DFT results

With Meep, on r²SCAN with the gap of HSE06, we obtain for Ca3TeO6 (P21/c) an efficiency η of a metalens zone (λ = 365 nm) of 42 %. Calculations on Ba2ScSbO6 (Fm-3m) with Meep, on r²SCAN with the gap of HSE06 yield an efficiency η of a metalens zone (λ = 365 nm) of 57.6 %. Calculations on Ge6N4O9Sr3 (P3) with Meep, on r²SCAN with the gap of HSE06 yield an efficiency η of a metalens zone (λ = 365 nm) of 42.9 %. With Meep, on r²SCAN with the gap of HSE06, we obtain for Ga2GeTe (I-42d) an efficiency η of a metalens zone (λ = 365 nm) of 11.3 %. Calculations on ordered MgSiAs1.5P0.5 (C2) with Meep, on r²SCAN with the gap of HSE06 yield an efficiency η of a metalens zone (λ = 365 nm) of 11 %. Calculations on K2NaO3Tl (P2_1/c) with Meep, on r²SCAN with the gap of HSE06 yield an efficiency η of a metalens zone (λ = 365 nm) of 23 %. With an index that was given by hand, we obtain for La5Si3N9 (Cmce) (gap: HSE06, wavelength: 365, pitch: 164, height: 292) (remark: with an index that was given by hand) an efficiency η of a metalens zone (λ = 365 nm) of 52 %, a real part of the film's complex refractive index at 365 nm of 3.12 and a film extinction coefficient at 365 nm of 0.10. With Meep, on r²SCAN with the gap of HSE06, we obtain for AsMgPSn (I2_12_12_1) an efficiency η of a metalens zone (λ = 365 nm) of 12 %.